Calculated properties

Crystal; Symmetry; Method; Remark; Result
GdY₂Mg₃ZnTl₂; Amm2, No. 38; r²SCAN; -; DOS(E_F) (with SOC) 0.38 per eV per atom
Mg₂Pd₆B; P4/mmm, No. 123; r²SCAN; -; "reflectance at 450 nm 58 %; reflectance at 550 nm 63 %; reflectance at 633 nm 64 %; reflectance at 650 nm 65 %"
KLiU₂S₅; I4/mcm, No. 140; r²SCAN; -; "energy above the hull (EAH) 6 meV per atom; crystal binding energy relative to isolated atoms 4.88 eV atom⁻¹; D_calc 5.54 g/cm3; formation energy per atom including spin-orbit coupling -1.759 eV atom⁻¹"
Ba₅SnGe₂; I4/mcm, No. 140; r²SCAN; metallic, and in good metals electrons carry most of the heat; "B/G 1.57; longitudinal acoustic velocity 3.11 km s⁻¹; shear sound velocity 1.82 km s⁻¹; v_m 2.02 km s⁻¹; Θ_D 176 K; theoretical minimum κ_L 0.32 W/m·K"